Q: What does PBE0-D3(BJ)//ωB97X-D3(BJ) give for the gas-phase dissociative electron attachment e⁻ + SiH2(OMe) → SiH(OMe)⁻ + H (remark: not checked against measurements)?
A: The reaction threshold energy from thermochemistry at 0 K is 1.87 eV.

Q: What does PBE0-D3(BJ) on r2SCAN+rVV10 geometries give for the reaction Si-O + HBr → Si-Br + H-O of one molecule with one Si-O bond in low-k organosilicate glass (SiCOH) with a 2:3 CH3:Si ratio (Si27C18O45H54 supercell) (at one 1.61 Å bond picked as typical, with the attacked Si bonded to 4 O, and the leaving O to 2 Si at an angle of 145° to the bond) (remark: barely checked against measurements; the glass is a bond-switching model; probably about 0.2 eV too low, to judge by coupled cluster on molecules)?
A: The energy of the transition state with respect to the separated reactants (free molecule and glass) is 1.22 eV and the E_a (from the molecule's lowest state next to the bond) is 1.67 eV.

Q: What does LAK + Boltzmann transport with a constant mean free path give for YCoGa5 (P4/mmm) (r2SCAN structure) (remark: not checked against measurements)?
A: The three-axis average of the transverse orbital MR at a field-mean free path product of 100 T nm is 1.6 %, the three-axis average of the transverse orbital MR at a field-mean free path product of 1000 T nm is 45 %, the ordinary (orbital) longitudinal magnetoresistance averaged over three axes at a field–mean-free-path product of 100 T nm is 0.45 % and the ordinary (orbital) longitudinal magnetoresistance averaged over three axes at a field–mean-free-path product of 1000 T nm is 9.9 %.

Task: estimate the DFT (PBEsol) result for Heusler MgNi2In (r2SCAN structure).
Answer: average Fermi velocity 6.61 ×10⁵ m/s